- cubic C [#227], (V_C–Si_C) defect complex, charge +1, spin 1/2, about C2h symmetry, nucleus: C with 4 C at 1.54 to 1.56 Å, 1.54 Å from the atom with the most spin, mean of 2 alike: DD-PBE0 on HSE06 geometries isotropic ¹³C hyperfine coupling a -6.36 MHz, axial ¹³C hyperfine coupling b (A∥ = a + 2b) 0.88 MHz, net spin on the atom (in its Voronoi cell) 0.001 electrons
- 4H-SiC [P63mc], P on Si's site next to interstitial F, 4H polytype, charge +1, spin 1/2, on the quasi-cubic site of Si, about C1 symmetry, nucleus: C with 1 P at 1.80 Å and 3 Si at 1.89 to 1.93 Å, 2.65 Å from the atom with the most spin: r²SCAN on HSE06 geometries (remark: this charge is never the stable one; in a test radical the isotropic part was over 25% off the all-electron value) isotropic ¹³C hyperfine coupling a 16.8 MHz, axial ¹³C hyperfine coupling b (A∥ = a + 2b) 2.97 MHz